Computed values

crystal  symmetry  system  functional  result
velikite (Cu2HgSnS4)  -  Al substituting for Cu, 1 out of 8  r²SCAN+D3(BJ)-ATM  substitution energy 0.02 eV
Mg3Zr2Ga3  Pmmm  Cd substituting for Mg (site 1 of 3), 1 out of 12  AM05  density of states within about 0.4 eV of the Fermi level 0.354 states/eV per atom